Computed values

the loss of one H atom from adsorbed HCOOH to the Ru(0001) surface, leaving COOH* and H*, at a CO precoverage of 9.8 per nm² (A = 1.02 nm²) was studied in RPBE//rev-vdW-DF2, where its activation barrier from the adsorbed reactant equals 1.33 eV, its reverse activation barrier from the separately adsorbed products equals 1.02 eV and its energy of the transition state less that on the clean surface, both relative to the gas equals 0.88 eV.